Relaxed structures from a DFT study of Hf on Ga's site near the interface of amorphous HfO2 on amorphous InGaZnO4

They can include metastable forms and reference structures, such as a clean host or a free molecule. Learned potentials proposed many of the starting structures, and made any amorphous part.

A periodic cell (Ga19Hf41In20O160Zn20, net moment 1 μB), relaxed in r2SCAN:
260
Lattice="11 0 0 0 11 0 0 0 26.3517" pbc="T T T"
O 7.868 1.04 0.034
O 6.041 8.413 0.095
In 1.715 9.33 0.235
O 4.372 5.718 0.429
O 5.16 0.101 0.454
Ga 0.871 4.358 0.718
O 3.428 8.279 0.662
In 9.499 2.196 0.869
O 10.369 5.613 0.873
Zn 5.196 2.038 0.973
O 0.195 7.987 1.118
O 7.62 9.797 1.524
Zn 6.95 7.504 1.578
O 7.162 5.442 1.675
In 4.824 9.588 1.816
In 9.691 9.609 1.835
O 0.735 10.325 1.839
In 1.868 1.073 1.905
Zn 7.241 0.617 2.033
O 0.76 2.883 2
O 1.829 5.402 1.981
O 3.647 2.187 2.197
Ga 8.98 5.532 2.206
In 3.627 6.617 2.199
O 6.634 2.462 2.263
O 8.765 7.475 2.263
Ga 0.646 6.804 2.477
O 9.232 0.912 2.642
O 9.214 3.695 2.631
Zn 6.126 4.213 2.839
O 5.344 7.772 2.78
O 3.19 10.478 2.827
Zn 2.914 3.797 2.917
O 1.977 7.865 3.129
O 5.834 10.902 3.379
O 4.481 4.916 3.454
O 10.434 5.98 3.637
Ga 1.612 9.652 3.583
Zn 4.213 0.968 3.715
Zn 8.113 2.456 3.786
In 0.065 3.879 3.797
O 10.303 9.343 3.907
O 1.206 0.647 4.091
In 9.086 7.655 4.44
In 10.178 0.426 4.601
O 1.951 4.044 4.602
O 7.643 6.013 4.55
In 5.756 7.197 4.752
Ga 6.822 10.404 4.822
O 6.701 3.219 4.955
O 3.646 6.835 4.966
O 7.265 8.671 4.974
O 8.159 0.688 5.229
O 10.17 2.704 5.235
O 3.702 1.785 5.382
O 2.071 9.468 5.444
In 3.616 4.813 5.575
Ga 7.175 4.746 5.804
In 2.001 0.694 6.097
Zn 5.397 2.144 6.084
Ga 2.991 8.029 6.146
O 5.942 0.087 6.309
O 5.604 5.587 6.32
O 9.877 7.643 6.435
O 10.972 10.811 6.52
O 4.768 8.44 6.761
Zn 0.415 8.897 6.773
Ga 10.581 3.158 6.981
Ga 7.732 0.975 7.081
O 8.195 4.798 7.334
O 1.768 7.499 7.406
Ga 4.863 10.139 7.466
O 0.971 2.029 7.618
O 3.197 4.58 7.615
O 10.87 4.899 7.571
O 6.442 2.221 7.714
Zn 5.649 6.938 7.731
O 3.134 10.754 7.703
O 9.168 2.192 7.783
Hf 9.384 6.363 7.78
Zn 1.644 5.674 8.095
O 8.478 10.598 8.065
In 10.396 0.475 8.471
O 7.508 7.214 8.532
O 0.559 9.61 8.915
In 7.772 3.434 8.961
O 5.757 10.393 9.032
Zn 2.023 2.34 9.162
Ga 2.366 10.039 9.248
Ga 4.171 4.573 9.269
O 4.616 6.478 9.276
In 7.563 9.206 9.267
Zn 5.493 1.39 9.425
O 3.935 2.705 9.541
O 10.265 6.872 9.525
O 6.103 4.469 10.043
O 3.62 8.916 9.975
O 2.437 5.447 10.129
O 2.148 0.504 10.29
O 7.164 1.947 10.315
Ga 10.906 8.552 10.301
O 10.073 1.018 10.455
O 9.073 4.042 10.545
In 6.338 6.535 10.63
Ga 3.168 7.176 10.573
O 9.2 9.175 10.708
Ga 9.681 5.745 10.899
O 1.345 2.792 10.955
O 6.432 8.673 10.995
Ga 4.912 9.823 11.073
O 1.433 7.942 11.156
O 5.051 0.65 11.274
In 8.29 0.572 11.367
Zn 0.653 0.65 11.562
In 3.396 1.834 11.565
Zn 6.711 3.271 11.747
Ga 1.747 4.426 11.661
O 8.194 6.467 11.671
O 4.535 6.74 11.915
O 0.055 5.221 11.956
O 3.528 3.909 12.138
In 9.857 3.183 12.388
O 0.242 9.918 12.504
In 8.582 8.46 12.66
O 4.244 9.411 12.767
O 7.952 2.136 12.887
Ga 4.462 5.219 12.92
Ga 1.082 8.32 13.021
O 7.888 10.468 13.043
O 10.82 1.56 13.206
O 6.189 4.514 13.151
O 2.661 0.999 13.324
O 10.405 7.475 13.387
O 2.029 6.67 13.491
Zn 5.508 8.24 13.49
O 1.248 3.917 13.615
Zn 7.777 5.755 13.724
O 7.191 7.584 13.876
O 9.418 4.562 13.966
Zn 10.377 10.727 13.974
Hf 0.247 5.686 14.149
Zn 3.319 10.315 14.16
Hf 1.471 2.127 14.47
Hf 7.426 0.931 14.617
O 4.271 5.499 14.748
O 1.861 8.858 14.74
O 5.663 2.234 15.062
Hf 2.999 7.111 15.295
O 4.702 8.215 15.322
O 9.013 10.869 15.341
Hf 5.682 4.208 15.409
O 0.695 0.302 15.511
O 8.445 2.332 15.72
O 7.362 5.166 15.661
O 6.108 10.813 15.741
O 2.911 2.617 15.853
O 0.118 2.782 15.931
O 1.659 5.624 15.861
O 10.201 5.993 15.913
O 3.366 10.722 16.061
Hf 9.195 4.241 16.194
Hf 4.536 1.251 16.529
Hf 10.017 1.151 16.564
Hf 1.307 9.725 16.725
Hf 5.842 9.024 16.78
O 7.516 8.025 16.925
O 2.395 7.848 17.143
O 10.801 8.247 17.123
O 5.399 4.266 17.341
Hf 1.776 3.353 17.481
Hf 0.591 6.399 17.456
O 10.885 4.324 17.658
O 10.489 10.594 17.808
O 5.084 7.388 17.906
O 5.859 1.46 18.04
O 8.309 4.604 17.957
Hf 9.039 8.739 18.135
Hf 6.747 6.094 18.155
O 9.337 1.968 18.293
O 3.476 2.272 18.267
O 2.255 10.26 18.349
O 5.104 9.908 18.523
O 7.959 10.389 18.542
O 2.113 5.138 18.565
O 1.033 1.973 18.651
Hf 3.542 8.491 19.014
Hf 5.218 3.205 19.157
O 8.117 7.175 19.201
Hf 9.822 3.766 19.305
O 10.583 6.125 19.319
Hf 9.672 0.406 19.635
Hf 6.31 0.241 19.744
Hf 2.559 0.839 19.68
O 5.842 5.284 19.703
O 1.66 7.767 19.687
O 9.978 8.946 19.964
O 6.846 2.498 20.162
O 4.56 1.267 20.371
Hf 1.381 5.761 20.38
O 8.631 4.77 20.539
O 0.517 0.165 20.604
O 2.996 9.918 20.61
O 0.418 4.029 20.722
O 4.262 7.587 20.654
O 9.691 2.189 20.759
O 4.157 3.826 20.785
O 8.106 0.159 20.907
Hf 9.255 6.679 20.917
Hf 0.791 9.121 21.037
O 2.265 1.995 21.376
O 5.98 9.917 21.44
Hf 4.668 5.714 21.589
Hf 7.524 3.54 21.736
O 0.157 7.021 21.75
Hf 0.377 2.232 21.87
O 7.9 7.821 21.851
O 2.544 5.932 21.989
Hf 4.116 2.33 22.317
O 6.508 5.202 22.283
Hf 4.177 9.222 22.252
Hf 7.896 9.773 22.383
O 2.075 8.687 22.599
O 10.07 9.55 22.559
O 4.017 0.221 22.83
O 6.148 2.413 22.864
O 8.955 5.643 22.86
O 5.082 7.384 23.088
O 4.145 4.288 23.205
O 8.694 2.904 23.262
O 0.606 0.813 23.446
O 0.391 3.397 23.515
Hf 1.521 6.966 23.453
Hf 7.244 6.723 23.558
O 8.504 0.117 23.99
O 7.253 8.758 24.107
O 3.248 2.12 24.286
Hf 9.685 4.423 24.349
Hf 10.388 10.422 24.363
O 3.948 9.264 24.501
O 6.105 0.3 24.552
Hf 7.292 1.988 24.571
O 0.085 6.026 24.599
O 2.944 6.336 24.697
Hf 4.106 0.239 24.859
O 5.886 5.838 24.88
O 0.602 8.633 24.88
Hf 1.19 2.066 25.001
Hf 3.991 4.354 25.172
O 8.478 6.343 25.259
Hf 4.572 7.418 25.311
O 8.241 3.59 25.629
O 5.561 3.066 25.703
Hf 7.258 10.022 25.775
O 10.768 0.82 25.907
O 10.745 3.356 25.923
Hf 10.142 7.281 25.866
O 9.289 9.26 25.893
O 2.255 3.69 26.009
O 2.362 0.397 26.102
Zn 6.846 4.822 26.231

A periodic cell (Ga19Hf41In20O160Zn20, charge +1), relaxed in r2SCAN:
260
Lattice="11 0 0 0 11 0 0 0 26.3517" pbc="T T T"
O 7.867 1.036 0.029
O 6.034 8.422 0.087
In 1.691 9.339 0.241
O 4.361 5.723 0.427
O 5.151 0.117 0.453
O 3.413 8.291 0.648
Ga 0.86 4.362 0.717
In 9.498 2.197 0.867
O 10.362 5.627 0.911
Zn 5.168 2.051 0.952
O 0.181 7.995 1.117
O 7.612 9.796 1.52
O 7.16 5.473 1.636
Zn 6.958 7.536 1.583
In 4.81 9.6 1.798
In 1.851 1.079 1.904
In 9.674 9.577 1.863
O 0.709 10.331 1.853
Zn 7.217 0.622 2.008
O 0.732 2.883 1.998
O 1.818 5.4 1.987
O 3.631 2.197 2.196
O 6.608 2.481 2.233
In 3.6 6.64 2.172
Ga 8.952 5.558 2.255
O 8.764 7.497 2.309
Ga 0.619 6.801 2.474
O 9.199 0.938 2.655
O 9.196 3.717 2.655
Zn 6.089 4.247 2.747
O 5.322 7.79 2.758
O 3.179 10.486 2.809
Zn 2.915 3.815 2.905
O 1.958 7.866 3.119
O 4.476 4.952 3.45
O 5.834 10.909 3.386
Ga 1.61 9.655 3.58
Zn 4.203 0.97 3.701
Zn 8.075 2.453 3.741
O 10.434 5.987 3.671
In 0.064 3.888 3.799
O 10.283 9.343 3.94
O 1.2 0.65 4.089
O 7.598 6.022 4.406
In 9.098 7.642 4.53
In 10.177 0.435 4.6
O 1.964 4.048 4.596
In 5.736 7.213 4.713
Ga 6.822 10.399 4.824
O 6.675 3.189 4.932
O 3.628 6.879 4.983
O 7.249 8.663 5.001
O 8.162 0.676 5.234
O 10.225 2.679 5.234
O 3.698 1.762 5.382
O 2.097 9.504 5.429
In 3.602 4.859 5.558
Ga 7.16 4.768 5.669
In 1.999 0.667 6.089
Zn 5.398 2.126 6.053
Ga 2.991 8.084 6.165
O 5.959 0.087 6.324
O 5.602 5.604 6.267
O 9.829 7.594 6.546
O 10.974 10.781 6.524
O 4.768 8.466 6.786
Zn 0.335 8.859 6.844
Ga 10.607 3.176 6.969
Ga 7.747 0.991 7.068
O 8.214 4.81 7.127
O 1.786 7.569 7.449
O 10.971 4.924 7.462
Ga 4.878 10.159 7.493
O 0.985 2.02 7.625
O 3.215 4.599 7.605
O 6.425 2.217 7.704
O 9.168 2.215 7.743
Zn 5.628 6.933 7.702
O 3.152 10.777 7.711
Hf 9.407 6.225 7.94
Zn 1.677 5.72 8.061
O 8.477 10.639 8.094
In 10.408 0.518 8.441
O 7.43 7.201 8.587
In 7.707 3.522 8.822
O 0.574 9.717 8.987
Zn 2.078 2.305 9.146
O 5.784 10.424 9.061
In 7.574 9.199 9.234
Ga 4.155 4.587 9.273
O 4.591 6.483 9.261
Ga 2.398 10.041 9.253
Zn 5.572 1.44 9.45
O 3.969 2.721 9.552
O 9.097 4.817 9.58
O 10.278 7.16 9.613
O 3.681 8.932 9.946
O 6.064 4.475 10.05
O 2.438 5.441 10.16
O 2.261 0.499 10.321
O 7.284 2.071 10.298
O 10.141 1.129 10.414
Ga 10.919 8.767 10.453
In 6.358 6.536 10.57
Ga 3.19 7.197 10.562
O 9.122 9.373 10.732
O 1.414 2.762 10.949
Ga 9.686 5.929 10.885
O 6.462 8.674 11.007
Ga 4.96 9.87 11.047
O 1.501 7.96 11.146
In 8.389 0.636 11.332
O 5.158 0.71 11.293
Zn 0.714 0.728 11.509
In 3.457 1.851 11.578
Zn 6.705 3.282 11.75
Ga 1.712 4.413 11.652
O 8.148 6.438 11.735
O 10.889 5.024 11.893
O 4.559 6.745 11.912
O 3.462 3.903 12.242
O 0.23 9.861 12.348
In 8.442 8.514 12.595
In 9.964 3.186 12.705
O 4.246 9.441 12.716
O 8.061 2.218 12.846
Ga 4.459 5.224 12.912
Ga 1.11 8.276 12.979
O 7.808 10.557 12.987
O 10.885 1.448 13.205
O 6.18 4.505 13.156
O 2.714 0.998 13.324
O 10.39 7.448 13.279
Zn 5.449 8.208 13.446
O 1.997 6.592 13.461
O 1.079 3.86 13.627
Zn 7.722 5.813 13.78
O 7.159 7.649 13.917
Zn 10.429 10.648 13.924
O 9.355 4.634 14.06
Hf 0.201 5.716 14.192
Zn 3.357 10.298 14.152
Hf 1.525 2.073 14.507
Hf 7.423 0.914 14.595
O 4.268 5.511 14.743
O 1.848 8.833 14.68
O 5.677 2.224 15.043
Hf 2.983 7.098 15.275
O 4.664 8.231 15.286
O 9.037 10.856 15.267
Hf 5.653 4.197 15.418
O 0.711 0.269 15.474
O 8.466 2.332 15.682
O 7.317 5.184 15.713
O 6.133 10.805 15.731
O 2.942 2.645 15.845
O 1.626 5.63 15.847
O 0.147 2.738 15.945
O 10.178 6.014 15.951
O 3.368 10.728 16.04
Hf 9.173 4.242 16.24
Hf 10.016 1.131 16.535
Hf 4.556 1.244 16.527
Hf 1.306 9.711 16.727
Hf 5.836 9.001 16.754
O 7.51 8.012 16.918
O 2.394 7.844 17.115
O 10.806 8.243 17.127
O 5.355 4.223 17.338
Hf 1.774 3.342 17.494
Hf 0.598 6.4 17.483
O 10.878 4.315 17.649
O 10.51 10.592 17.78
O 5.074 7.367 17.871
O 5.87 1.444 18.032
O 8.288 4.58 17.985
Hf 6.741 6.08 18.144
Hf 9.031 8.718 18.132
O 9.348 1.96 18.264
O 3.473 2.235 18.251
O 2.257 10.252 18.335
O 5.113 9.888 18.497
O 7.976 10.382 18.52
O 2.108 5.125 18.562
O 1.033 1.986 18.684
Hf 3.548 8.475 19.006
Hf 5.21 3.183 19.162
O 8.111 7.155 19.193
Hf 9.838 3.746 19.317
O 10.58 6.103 19.322
Hf 9.681 0.394 19.614
Hf 6.316 0.226 19.736
Hf 2.564 0.824 19.681
O 5.838 5.259 19.691
O 1.655 7.746 19.659
O 9.979 8.937 19.95
O 6.845 2.477 20.154
O 4.563 1.256 20.36
Hf 1.382 5.748 20.393
O 8.643 4.748 20.549
O 0.521 0.143 20.594
O 4.263 7.568 20.636
O 3.004 9.9 20.593
O 9.702 2.165 20.743
O 0.423 4.017 20.731
O 4.145 3.815 20.782
O 8.114 0.142 20.886
Hf 9.251 6.663 20.92
Hf 0.789 9.105 21.027
O 2.266 1.975 21.375
O 5.98 9.911 21.426
Hf 4.663 5.704 21.587
Hf 7.507 3.529 21.727
O 0.158 7.011 21.741
O 7.895 7.816 21.837
Hf 0.379 2.208 21.869
O 2.544 5.932 21.994
Hf 4.178 9.217 22.246
Hf 4.11 2.323 22.32
O 6.506 5.198 22.276
Hf 7.901 9.766 22.373
O 2.072 8.682 22.587
O 10.071 9.541 22.553
O 4.018 0.214 22.823
O 6.139 2.403 22.858
O 8.957 5.655 22.861
O 5.079 7.382 23.076
O 8.684 2.9 23.245
O 4.141 4.281 23.204
O 0.606 0.802 23.445
O 0.385 3.383 23.51
Hf 7.238 6.724 23.548
Hf 1.516 6.969 23.461
O 8.502 0.109 23.983
O 7.252 8.753 24.095
O 3.237 2.109 24.281
Hf 9.687 4.41 24.331
Hf 10.384 10.414 24.36
O 3.944 9.261 24.489
O 6.101 0.293 24.551
Hf 7.282 1.985 24.567
O 0.082 6.016 24.605
O 2.94 6.337 24.694
Hf 4.1 0.233 24.855
O 5.874 5.84 24.869
O 0.598 8.624 24.877
Hf 1.186 2.065 25.002
Hf 3.991 4.357 25.172
O 8.466 6.335 25.262
Hf 4.567 7.423 25.304
O 8.246 3.579 25.616
O 5.557 3.063 25.683
Hf 7.265 10.018 25.765
O 10.762 0.822 25.904
O 10.74 3.365 25.922
Hf 10.133 7.271 25.867
O 9.284 9.25 25.888
O 2.253 3.688 26.015
O 2.355 0.393 26.107
Zn 6.893 4.857 26.192

A periodic cell (Ga19Hf41In20O160Zn20, charge +1), relaxed in r2SCAN:
260
Lattice="11 0 0 0 11 0 0 0 26.3517" pbc="T T T"
O 7.867 1.041 0.042
O 6.039 8.422 0.101
In 1.713 9.338 0.228
O 4.378 5.721 0.439
O 5.165 0.107 0.463
Ga 0.882 4.36 0.718
O 3.425 8.286 0.667
In 9.504 2.196 0.858
O 10.389 5.627 0.891
Zn 5.194 2.041 0.964
O 0.191 8 1.12
O 7.63 9.794 1.531
Zn 6.956 7.513 1.572
O 7.17 5.45 1.665
In 4.824 9.589 1.814
In 9.697 9.606 1.833
O 0.74 10.331 1.849
In 1.878 1.076 1.898
Zn 7.236 0.617 2.025
O 0.774 2.888 2.008
O 1.836 5.401 1.992
O 3.653 2.191 2.205
Ga 8.985 5.534 2.207
In 3.621 6.629 2.191
O 6.618 2.465 2.278
O 8.764 7.471 2.282
Ga 0.639 6.802 2.469
O 9.218 3.701 2.631
O 9.221 0.934 2.656
Zn 6.105 4.228 2.781
O 5.345 7.77 2.78
O 3.196 10.481 2.836
Zn 2.913 3.804 2.91
O 1.97 7.862 3.134
O 5.843 10.901 3.386
O 4.488 4.916 3.47
O 10.441 5.979 3.648
Ga 1.616 9.652 3.577
Zn 4.223 0.973 3.712
Zn 8.101 2.466 3.765
In 0.07 3.882 3.795
O 10.297 9.348 3.912
O 1.209 0.651 4.099
In 9.089 7.652 4.442
In 10.18 0.432 4.595
O 1.958 4.036 4.607
O 7.648 6 4.567
In 5.763 7.173 4.738
Ga 6.829 10.388 4.821
O 6.726 3.182 4.994
O 3.653 6.84 4.964
O 7.259 8.652 4.985
O 8.17 0.657 5.248
O 10.18 2.708 5.237
O 3.714 1.778 5.391
O 2.075 9.468 5.444
In 3.609 4.823 5.57
Ga 7.176 4.728 5.812
In 2.007 0.687 6.092
Zn 5.412 2.116 6.085
Ga 2.995 8.031 6.144
O 5.948 0.07 6.311
O 5.599 5.57 6.316
O 9.878 7.638 6.437
O 10.977 10.805 6.517
O 4.766 8.431 6.772
Zn 0.416 8.89 6.761
Ga 10.586 3.152 6.981
Ga 7.737 0.96 7.084
O 8.189 4.791 7.349
O 1.768 7.492 7.396
Ga 4.864 10.13 7.467
O 0.978 2.023 7.61
O 3.198 4.579 7.606
O 10.868 4.891 7.579
O 6.447 2.199 7.726
Zn 5.648 6.925 7.725
O 3.136 10.747 7.699
O 9.174 2.18 7.778
Hf 9.381 6.36 7.782
Zn 1.643 5.672 8.094
O 8.479 10.59 8.08
In 10.403 0.463 8.459
O 7.502 7.216 8.516
O 0.559 9.604 8.912
In 7.781 3.416 8.964
O 5.76 10.386 9.029
Zn 2.029 2.336 9.153
Ga 2.365 10.033 9.245
Ga 4.171 4.57 9.264
O 4.62 6.466 9.271
In 7.554 9.196 9.264
Zn 5.502 1.385 9.432
O 3.94 2.706 9.532
O 10.252 6.884 9.526
O 6.112 4.46 10.03
O 3.62 8.909 9.963
O 2.433 5.446 10.115
O 2.151 0.505 10.274
O 7.179 1.928 10.319
Ga 10.899 8.567 10.311
O 10.097 1.009 10.433
O 9.068 4.043 10.547
In 6.328 6.523 10.637
Ga 3.162 7.172 10.569
O 9.187 9.189 10.698
O 1.351 2.795 10.939
Ga 9.675 5.748 10.897
O 6.424 8.663 10.979
O 1.43 7.942 11.144
Ga 4.908 9.817 11.07
O 5.036 0.645 11.259
In 8.338 0.587 11.379
Zn 0.67 0.653 11.56
In 3.393 1.839 11.56
Zn 6.734 3.273 11.745
Ga 1.743 4.427 11.656
O 8.187 6.477 11.655
O 0.052 5.221 11.945
O 4.526 6.734 11.902
O 3.524 3.912 12.128
In 9.873 3.201 12.404
O 0.228 9.906 12.475
In 8.576 8.465 12.654
O 4.242 9.409 12.761
O 7.969 2.143 12.883
Ga 4.458 5.219 12.919
Ga 1.081 8.315 13.013
O 7.859 10.468 13.015
O 6.19 4.521 13.131
O 10.818 1.552 13.184
O 2.642 0.992 13.304
O 10.397 7.474 13.367
O 2.026 6.665 13.477
Zn 5.508 8.255 13.505
O 1.227 3.908 13.602
Zn 7.772 5.759 13.733
O 7.189 7.587 13.866
O 9.412 4.573 13.961
Zn 10.395 10.721 13.969
Hf 0.244 5.689 14.15
Zn 3.315 10.316 14.155
Hf 1.469 2.122 14.474
Hf 7.418 0.931 14.61
O 4.271 5.503 14.742
O 1.857 8.858 14.723
O 5.657 2.235 15.051
Hf 2.997 7.116 15.289
O 4.699 8.22 15.324
O 9.011 10.867 15.314
Hf 5.677 4.207 15.412
O 0.69 0.299 15.496
O 8.434 2.329 15.715
O 7.359 5.162 15.656
O 6.106 10.811 15.734
O 2.907 2.62 15.844
O 1.654 5.63 15.848
O 0.105 2.777 15.919
O 10.197 5.991 15.909
O 3.357 10.728 16.051
Hf 9.193 4.238 16.197
Hf 4.536 1.249 16.526
Hf 10.005 1.147 16.555
Hf 1.305 9.724 16.726
Hf 5.846 9.023 16.785
O 7.518 8.02 16.924
O 2.394 7.851 17.133
O 10.801 8.244 17.12
O 5.394 4.264 17.339
Hf 1.776 3.351 17.483
Hf 0.591 6.397 17.454
O 10.886 4.322 17.651
O 10.491 10.594 17.797
O 5.085 7.388 17.904
O 5.86 1.459 18.035
O 8.309 4.605 17.956
Hf 9.04 8.736 18.135
Hf 6.749 6.096 18.159
O 9.341 1.971 18.284
O 3.476 2.268 18.259
O 2.254 10.259 18.346
O 5.104 9.909 18.52
O 7.961 10.389 18.533
O 2.113 5.137 18.559
O 1.034 1.974 18.653
Hf 3.544 8.489 19.014
Hf 5.217 3.202 19.156
O 8.117 7.175 19.203
Hf 9.827 3.768 19.305
O 10.585 6.121 19.317
Hf 9.675 0.408 19.628
Hf 6.313 0.242 19.741
Hf 2.561 0.838 19.679
O 5.844 5.279 19.704
O 1.663 7.764 19.682
O 9.982 8.944 19.962
O 6.846 2.493 20.159
O 4.561 1.268 20.367
Hf 1.384 5.759 20.379
O 8.636 4.771 20.543
O 0.517 0.163 20.603
O 2.997 9.917 20.607
O 0.422 4.027 20.722
O 4.265 7.586 20.654
O 9.693 2.188 20.752
O 4.157 3.825 20.785
O 8.111 0.155 20.901
Hf 9.259 6.682 20.918
Hf 0.795 9.119 21.034
O 2.268 1.992 21.375
O 5.982 9.92 21.439
Hf 4.671 5.713 21.588
Hf 7.521 3.539 21.73
O 0.162 7.021 21.748
Hf 0.379 2.229 21.866
O 7.9 7.824 21.851
O 2.548 5.93 21.989
Hf 4.179 9.222 22.249
Hf 4.117 2.33 22.316
O 6.512 5.204 22.285
Hf 7.896 9.775 22.381
O 2.078 8.686 22.598
O 10.07 9.551 22.561
O 4.02 0.221 22.831
O 6.15 2.411 22.865
O 8.961 5.655 22.866
O 5.085 7.388 23.09
O 4.149 4.287 23.206
O 8.695 2.908 23.255
O 0.609 0.814 23.449
Hf 1.528 6.964 23.45
O 0.394 3.396 23.514
Hf 7.246 6.726 23.556
O 8.505 0.122 23.993
O 7.257 8.76 24.11
O 3.25 2.12 24.287
Hf 9.695 4.42 24.338
Hf 10.39 10.425 24.359
O 3.946 9.266 24.506
O 6.108 0.3 24.558
Hf 7.295 1.988 24.566
O 0.091 6.025 24.601
O 2.948 6.337 24.703
Hf 4.109 0.241 24.857
O 5.885 5.842 24.88
O 0.604 8.636 24.88
Hf 1.196 2.071 24.999
Hf 4.001 4.357 25.172
O 8.478 6.343 25.271
Hf 4.572 7.423 25.308
O 8.255 3.584 25.629
O 5.57 3.069 25.703
Hf 7.264 10.023 25.775
O 10.773 0.825 25.914
O 10.755 3.366 25.928
Hf 10.147 7.283 25.861
O 9.292 9.263 25.896
O 2.267 3.689 26.017
O 2.368 0.4 26.111
Zn 6.877 4.838 26.211
